crystal, space group, system, theory, remark, result
monoclinic Cs2ZnSnTe2Se2, "C2, No. 5", -, r2SCAN+D3(BJ)+SOC, -, theoretical band gap 1.42 eV
orthorhombic TiNb2WAl12, "Cmm2, No. 35", "neutral Al vacancy defect (Vac_Al) (next to 8 Al, 3 Nb and 1 W), 48-atom cell, from the pure elements", DFT (r2SCAN), -, formation energy 1.91 eV
orthorhombic Co2Ni2GeSi3(110), "Fmm2, No. 42", 8.8 Å film, DFT (r2SCAN), doubtful, spin polarisation near the Fermi level -35.10 %
hexagonal La3CoAl3Sn2(10-10), "P-62m, No. 189", 12.8 Å film, DFT-PBEsol, -, work function 3.19 eV